Simulation summary

Within LDA on r²SCAN+rVV10 geometries, tetragonal (P4mm) BaTiO$_3$(001) sandwiched between RuO$_2$-terminated SrRuO$_3$(001) electrodes under short-circuit conditions (17 cation-containing layers, BaO facing the electrodes, film at -3% equibiaxial strain, cubic SrRuO$_3$ perovskite strained into registry with it, atomically abrupt, monodomain) (remark: not checked against measurements; sensitive to the k-mesh; sensitive to spin; carriers spilled into the film in r2SCAN+rVV10, so barriers and fields reflect a pinned band edge, not the interface) is found to have an out-of-plane electric field in the film (negative when opposite to the polarization) of -3.6 MV/cm.
Within PBEsol on r²SCAN+rVV10 geometries, a free-standing (010) film of 6 cation layers cut from monoclinic (P21/c) ZrO2 (with 2 HF taken up on each face per 27 Å² cell) (remark: not checked against measurements) is found to have a specific surface energy (mean of both faces, relative to the crystal and free HF at 0 K) of -0.84 J m-2, a formation energy relative to monoclinic P21/c bulk and gas-phase HF at 0 K of -235.2 meV per cation and an energy of adsorption on the initially bare film, per HF (negative when energetically favoured) of -1.819 eV.